Simulation summary

r2SCAN+rVV10 predicts that a Cl atom (bonded to 3 W of the surface) of the adsorbed product of the step TiCl4 → TiCl3* + Cl* on p(2×1)-O/W(110) (0.5 ML, threefold hollow) (coverage 0.88 × 10¹⁴ cm⁻²) (remark: the product may have lower forms) has a smallest r(Cl–W) to a substrate atom of 2.48 Å, a longest adsorbate–surface Cl–W bond of 2.70 Å and a z − z(top heavy atom of the adsorbate-free surface) of 0.8 Å.